We ran ωB97M-V//ωB97X-D3(BJ) on gaseous Mo(C6H6)(CO)2 (name: (benzene)dicarbonylmolybdenum) and found that its ground-state 2S + 1 value is 1. We ran HISS on vacant O site in amorphous Ga–Zn oxide (Ga:Zn = 2:1) (number of atoms: 168, sample index: 5, Fermi level: CBM, reference: ½O2) (remark: a learned potential made the glass; not checked against measurements) and found that its defect formation energy at the lowest-energy site, q = +2 is 4.26 eV. We ran r2SCAN+rVV10 on Si2Cl6 adsorbed on H-terminated Si(111), with one H on each top Si atom (0.87 intact molecules per nm²) and found that its minimum nonbonded Cl(ads)···H(surf) distance is 2.96 Å, its largest Δd(Si-Cl) on adsorption is 0.003 Å and its largest Si-Si bond length change, adsorbed minus free molecule is 0.000 Å. When an O atom (bonded to 1 In, 1 Ga and 1 Zn; 2.38 Å from the defect) at interstitial H (charge -1; as H on metal; nearest metals Ga at 1.6 Å, Ga at 2.2 Å, In at 2.2 Å, Ga at 2.8 Å and Zn at 3.0 Å) in amorphous InGaZnO4 (cooled at 270 K/ps) is calculated with HSE06 on r2SCAN geometries (remark: such values missed their lab check; a learned potential made the glass; usually not the lowest form at this charge), the ¹⁷O quadrupole coupling constant (C_Q) is 5.95 MHz. We ran r2SCAN+rVV10 on the reaction Ru(tmm)(CO)3 → RuC7H6O3(NH2)* (in which the surface's Si-N bond parts, with what it took from the surface in brackets; Ru(tmm)(CO)3 = tricarbonyl(trimethylenemethane)ruthenium) on NH2/NH-terminated amorphous Si3N4 (4.3 NH2/nm², 4.3 NH/nm²) (in-plane cell area 1.16 nm²) (remark: one patch of a glass that a learned potential made; the slab has a lower form) and found that its dTS(O–Si) of the bond formed in the reaction is 2.17 Å, its dTS(C–N) of the bond formed in the reaction is 1.51 Å, its Si–N separation at the saddle point for the bond that breaks is 1.98 Å and its TS imaginary frequency (lower bound) is 155 1/cm. We ran ωB97M-V//ωB97X-D3(BJ) on the gas-phase dissociative ionization e⁻ + SiH2(NMe3) → SiH2 + NMe3⁺ + 2 e⁻ (remark: not checked against measurements) and found that its thermochemical threshold at 0 K is 9.09 eV. When a-InGaZnO (In:Ga:Zn = 1:3:6) with one O atom replaced by F (Fermi level at the conduction band edge, reference states ½F2 and ½O2, oxygen site with original nearest neighbors Ga (1.93 Å) and Zn (1.96, 1.99, 2.05 Å)) is calculated with hybrid DFT (HSE06) (remark: a learned potential made the glass; not checked against measurements; one site in one model), the energy required to form the defect in charge state +1 is -0.48 eV and the energy required to form the defect in charge state -1 is 1.18 eV. When an In atom (in CH3In; bonded to C, and to 2 N of the surface) of reacted InMe3 (split into CH3In (on N) and 2 × CH3 (on Al)) on clean AlN(10-10) (1.08 nm⁻² coverage) is calculated with r2SCAN ΔSCF on r2SCAN+rVV10 geometries (remark: its lab check passed, but had no case like this; its calibration, in a metal, may not carry over; other products may be lower), the EB(In 3d5/2) (adsorbate-free surface E_vac = 0, calibrated to one experimental line) is 450.26 eV. We ran hybrid DFT (HSE06) on a Si dangling bond (backed by two Ge and one O) with added NH2 near the interface of HfO2/SiO2 on Si0.75Ge0.25(001) strained to Si (Si0.75Ge0.25 side of interface 4, the lower (001) face of Si0.75Ge0.25 against SiO2, 0.4 Å in) (remark: one site in one model; shallow levels aren't counted; a lower structure may be missing) and found that its defect charge q stable over the whole Si0.75Ge0.25 bandgap is 0.00 e. We ran LAK on r2SCAN geometries on a Ga atom (bonded to 4 O; 3.48 Å from the defect) (the higher in coupling of 2 such) at interstitial H (charge +1; as a hydroxyl; nearest metals Zn at 2.3 Å, Zn at 2.3 Å, In at 2.6 Å, Ga at 2.8 Å and In at 3.0 Å) in amorphous In-Ga-Zn oxide (In:Ga:Zn = 2:1:1) (remark: such values missed their lab check; a learned potential made the glass) and found that its ⁷¹Ga quadrupole coupling constant (C_Q) is 7.2 MHz. We ran scalar-relativistic r2SCAN on a two-atom system of uncharged Ti and Ta in free space (lowest state identified, spin-unrestricted SCF) and found that its net unpaired electron count at an internuclear distance of 1.3 Å is 1, its net unpaired electron count at an internuclear distance of 1.4 Å is 1, its net unpaired electron count at an internuclear distance of 1.8 Å is 3 and its net unpaired electron count at an internuclear distance of 2 Å is 3. We ran HISS on a-InGaZnO (In:Ga:Zn = 2:3:1) with one O atom replaced by N (O site originally coordinated by two Ga at 1.95 and 2.12 Å and two In at 2.13 and 2.30 Å) (remark: a learned potential made the glass; not checked against measurements, and a related check on crystals missed; one site in one model) and found that its (−1/+1) defect level below the bottom of the conduction band is 1.49 eV and its (−1/+1) defect level above the top of the valence band is 1.98 eV.